HSE06+D3 gives C26H8Br2F14N2O4 (No. 2) a unit cell dimension a of 5.338 angstrom, a mass density of 2.135 g/cm^3, a mean nearest-neighbour (NN) spacing of 1.287 angstrom, a minimum first-shell coordination distance d_min of Br of 1.882 angstrom and a distance from Br to its farthest first-shell neighbor of 1.882 angstrom.
r2SCAN+rVV10 gives SnPt2S2Se4 (No. 156) a mean atomic volume of 22.0 Å³ per atom.
HSE06 hybrid DFT predicts that Al5GaN5As (No. 1) has a mean atomic volume of 12.1 Å³ per atom.
PET-OMat-S (machine-learned potential) gives UAgP2 (I4/mmm) a Hill shear modulus of 49.80 GPa, an E_VRH of 128.2 GPa, an elastic stiffness constant C11 of 170.2 GPa, an elastic stiffness constant C12 of 78.72 GPa, an elastic stiffness constant C13 of 71.63 GPa and an elastic stiffness constant C33 of 131.3 GPa.
MEAM (force field) gives Co3Ni (P63/mmc) (at 8 GPa) a H − H(P-6m2) of -2.97 meV per atom.
BLYP predicts that PdPtNi6 (No. 187) (spin-polarized, FM) (remark: doubtful: it includes the strain energy of another functional's geometry) has an E_form of 0.07 eV atom⁻¹.
MS1 predicts that C22H2F10O2S3 (No. 2) has a calculated minimum direct band gap of 1.983 eV.
HSE06 hybrid DFT predicts that Sc3BiO7 (Cmcm) (remark: doubtful: it includes the strain energy of another functional's geometry) has an E_form of -2.70 eV atom⁻¹.